With RPBE ΔSCF on r²SCAN+rVV10 geometries, we obtain for a surface Ta atom (bonded to 10 Ta, and to C and O of the adsorbate; 0.1 Å above the adsorbate-free surface's top heavy atom; one of 4 alike) beside the adsorbed product of the step Ru(dmbd)(CO)3 → Ru(dmbd)(CO)2* + CO* (dmbd = 2,3-dimethylbutadiene) on clean (110) surface of tantalum (adsorbed at an areal density of 0.81/nm²) (remark: its lab check passed, but had no case like this; the product may have lower forms) a Ta 4f7/2 core-level binding energy relative to E_F (calibrated against one experimental peak) of 22.20 eV and a Ta 4f7/2 BE shift from the substrate signal of 0.64 eV. With r²SCAN ΔSCF on r²SCAN+rVV10 geometries, we obtain for a Ta atom (in C10H28N5Ta; bonded to 5 N, and to O of the surface) of reacted Ta(NMe2)5 (split into C10H28N5Ta (on Ir and O) and 2 × H (on Ir)) on (111) surface of iridium with 25% of its fcc hollows occupied by oxygen in a 2×2 superstructure (adsorbed at an areal density of 0.98/nm²) (remark: its lab check passed, but had no case like this; its calibration, in a metal, may not carry over; other products may be lower; less sure for a transition metal in a compound) a Ta 4f7/2 core-level binding energy relative to E_F (calibrated against one experimental peak) of 24.37 eV. With RPBE ΔSCF on r²SCAN+rVV10 geometries, we obtain for a surface Ta atom (bonded to 5 N, and to C of the adsorbate; 0.6 Å below the adsorbate-free surface's top heavy atom; one of 2 alike) beside intact adsorbed acetylacetone (enol) on bare, distorted (100) surface of cubic TaN (adsorbed at an areal density of 0.65/nm²) (remark: its lab check passed, but had no case like this; the thin slab distorts; the surface is metastable, as it has a lower form; the slab is probably too thin, so it may be 0.4 eV off; its calibration, in a metal, may not carry over; at best metastable, as a reacted form is lower) a Ta 4f7/2 core-level binding energy relative to E_F (calibrated against one experimental peak) of 23.65 eV. Calculations on a Ta atom (in Cl4Ta; bonded to 4 Cl, and to 3 O of the surface) of the adsorbed product of the step O-H* + TaCl5 → O-TaCl4* + HCl on hydroxyl-terminated α-Al2O3(0001) at a bridging OH coverage of 15.3 nm⁻² (adsorbed at an areal density of 0.73/nm²) with r²SCAN ΔSCF on r²SCAN+rVV10 geometries (remark: its lab check passed, but had no case like this; its calibration, in a metal, may not carry over; the product may have lower forms; less sure for a transition metal in a compound) yield an E_B(Ta 4f7/2) (adsorbate-free surface E_vac = 0, calibrated to one experimental line) of 30.88 eV. With r²SCAN ΔSCF on r²SCAN+rVV10 geometries, we obtain for a Ta atom (bonded to 5 Cl, and to O of the surface) of intact adsorbed TaCl5 on α-cristobalite SiO2(101) slab terminated by 2.4 Me3SiO and 2.4 OH groups per nm² of surface (adsorbed at an areal density of 0.61/nm²) (remark: its lab check passed, but had no case like this; one of several forms of this termination; its calibration, in a metal, may not carry over; less sure, as electrons probably drifted into a level that the hole pulls down; less sure for a transition metal in a compound) an E_B(Ta 4f7/2) (adsorbate-free surface E_vac = 0, calibrated to one experimental line) of 32.18 eV. Calculations on a Ta atom (bonded to 5 F, and to Cu of the surface) of intact adsorbed TaF5 on clean (111) surface of copper (adsorbed at an areal density of 1.14/nm²) with RPBE ΔSCF on r²SCAN+rVV10 geometries (remark: its lab check passed, but had no case like this; its calibration, in a metal, may not carry over; less sure for a transition metal in a compound) yield a Ta 4f7/2 core-level binding energy relative to E_F (calibrated against one experimental peak) of 26.45 eV. Calculations on a Ta atom (in Cl4Ta; bonded to 4 Cl, and to 2 Ru of the surface) of the adsorbed product of the step TaCl5 → TaCl4* + Cl* on clean (0001) surface of ruthenium (adsorbed at an areal density of 0.99/nm²) with r²SCAN ΔSCF on r²SCAN+rVV10 geometries (remark: its lab check passed, but had no case like this; its calibration, in a metal, may not carry over; the product may have lower forms; less sure for a transition metal in a compound) yield a Ta 4f7/2 core-level binding energy relative to E_F (calibrated against one experimental peak) of 24.17 eV. With PBEsol ΔSCF on r²SCAN+rVV10 geometries, we obtain for a Ta atom (in C8H24N4Ta; bonded to 4 N, and to 2 Ru and 2 Al of the surface) of reacted Ta(NMe2)5 (split into C8H24N4Ta (on Al and Ru), C2H5N (on Al and Ru) and H (on Ru)) on clean RuAl(110) surface (adsorbed at an areal density of 1.00/nm²) (remark: its lab check passed, but had no case like this; its calibration, in a metal, may not carry over; other products may be lower; less sure for a transition metal in a compound) a Ta 4f7/2 core-level binding energy relative to E_F (calibrated against one experimental peak) of 23.63 eV. Calculations on a Ta atom (bonded to 5 Cl, and to Si of the surface) of intact adsorbed TaCl5 on unpassivated silicon (100) in the p(2×2) tilted-dimer structure (adsorbed at an areal density of 0.85/nm²) with r²SCAN ΔSCF on r²SCAN+rVV10 geometries (remark: its lab check passed, but had no case like this; partly dissociated, with a bond stretched by over 18%; its calibration, in a metal, may not carry over; at best metastable, as a reacted form is lower; less sure, as electrons probably drifted into a level that the hole pulls down; less sure for a transition metal in a compound) yield an E_B(Ta 4f7/2) (adsorbate-free surface E_vac = 0, calibrated to one experimental line) of 30.66 eV. With PBEsol ΔSCF on r²SCAN+rVV10 geometries, we obtain for a Ta atom (bonded to 5 Cl, and to 2 Ni and Si of the surface) of intact adsorbed TaCl5 on pristine (010) facet of Pnma NiSi (smallest lattice constant b) (adsorbed at an areal density of 0.89/nm²) (remark: its lab check passed, but had no case like this; the thin slab distorts; the surface is metastable, as it has a lower form; its calibration, in a metal, may not carry over; at best metastable, as a reacted form is lower; less sure for a transition metal in a compound) a Ta 4f7/2 core-level binding energy relative to E_F (calibrated against one experimental peak) of 24.63 eV. Calculations on a Ta atom (in C10H30N5Ta; bonded to 5 N, and to O of the surface) of reacted Ta(NMe2)5 (split into C8H24N4Ta (on Ga and O) and C2H6N (on Ga)) on pristine am-InGaZnO4 surface (adsorbed at an areal density of 0.86/nm²) with r²SCAN ΔSCF on r²SCAN+rVV10 geometries (remark: its lab check passed, but had no case like this; one small patch, and a learned potential made the glass; its calibration, in a metal, may not carry over; other products may be lower; less sure for a transition metal in a compound) yield an E_B(Ta 4f7/2) (adsorbate-free surface E_vac = 0, calibrated to one experimental line) of 30.86 eV. Calculations on a Ta atom (bonded to 5 N, and to O of the surface) of intact adsorbed Ta(NMe2)5 on hydroxylated (-111) face of monoclinic-phase HfO2 bearing 2.3 terminal and 2.3 bridging OH groups per square nanometer (adsorbed at an areal density of 0.76/nm²) with HSE06 ΔSCF on r²SCAN+rVV10 geometries (remark: its lab check passed, but had no case like this; its calibration, in a metal, may not carry over; at best metastable, as a reacted form is lower; less sure for a transition metal in a compound) yield an E_B(Ta 4f7/2) (adsorbate-free surface E_vac = 0, calibrated to one experimental line) of 29.14 eV. With r²SCAN ΔSCF on r²SCAN+rVV10 geometries, we obtain for a Ta atom (in Cl3H2NTa; bonded to N and 3 Cl, and to N of the surface) of the adsorbed product of the step N-TaCl4* + NH3 → N-TaCl3(NH2)* + HCl (earlier: TaCl5 binds at N-H and loses Cl as HCl) on β-Si3N4(0001) with 6.0 NH2 and 6.0 NH per nm² (coverage 0.67 per nm²) (remark: its lab check passed, but had no case like this; its calibration, in a metal, may not carry over; the product may have lower forms; less sure for a transition metal in a compound) an E_B(Ta 4f7/2) (adsorbate-free surface E_vac = 0, calibrated to one experimental line) of 29.18 eV. With RPBE ΔSCF on r²SCAN+rVV10 geometries, we obtain for a Ta atom (in C8H24N4Ta; bonded to 4 N, and to Rh of the surface) of reacted Ta(NMe2)5 (split into C8H24N4Ta (on Rh) and C2H6N (on Rh)) on clean (111) surface of rhodium (adsorbed at an areal density of 1.01/nm²) (remark: its lab check passed, but had no case like this; its calibration, in a metal, may not carry over; other products may be lower; less sure for a transition metal in a compound) a Ta 4f7/2 core-level binding energy relative to E_F (calibrated against one experimental peak) of 23.85 eV. Calculations on a surface Ta atom (bonded to 5 C; 0.2 Å below the surface's top heavy atom; one of 13 alike) of clean TaC(100) surface with PBEsol ΔSCF on r²SCAN+rVV10 geometries (remark: its lab check passed, but had no case like this; its calibration, in a metal, may not carry over) yield a Ta 4f7/2 core-level binding energy relative to E_F (calibrated against one experimental peak) of 23.31 eV. Calculations on a Ta atom (in C8H24N4Ta; bonded to 4 N, and to 2 W of the surface) of reacted Ta(NMe2)5 (split into C8H24N4Ta (on W) and C2H6N (on W)) on clean (110) surface of tungsten (adsorbed at an areal density of 0.88/nm²) with r²SCAN ΔSCF on r²SCAN+rVV10 geometries (remark: its lab check passed, but had no case like this; its calibration, in a metal, may not carry over; other products may be lower; less sure for a transition metal in a compound) yield a Ta 4f7/2 core-level binding energy relative to E_F (calibrated against one experimental peak) of 23.46 eV.